First-principles data

r²SCAN predicts that a Zn atom (bonded to 5 O; to 4 O without the defect; 3.39 Å from the defect) at an O vacancy (charge +2; the missing O was bonded to 3 In and 1 Zn; nearest metals In at 2.4 Å, In at 2.6 Å, Zn at 2.6 Å, In at 2.7 Å and In at 3.3 Å) in amorphous In-Ga-Zn oxide (In:Ga:Zn = 4:1:1) (remark: such values missed their lab check; a learned potential made the glass) has a ⁶⁷Zn quadrupole coupling C_Q (eQV_zz/h) of -17.9 MHz and a quadrupolar asymmetry parameter η$_Q$ of 0.70.